* amorphous InGaZnO4 of low density (4.75 g/cm³), Zn atom (bonded to 4 O; 3.43 Å from the defect) at an O vacancy holding one H (charge +1; as H on metal; the missing O was bonded to 1 In, 2 Ga and 1 Zn; nearest metals Ga at 1.9 Å, Ga at 2.2 Å, In at 2.3 Å, Zn at 2.5 Å and Ga at 3.0 Å): HSE06 on r2SCAN geometries (remark: such values missed their lab check; a learned potential made the glass; the sign means little, as η is near 1) ⁶⁷Zn NMR quadrupolar coupling parameter C_Q -18.3 MHz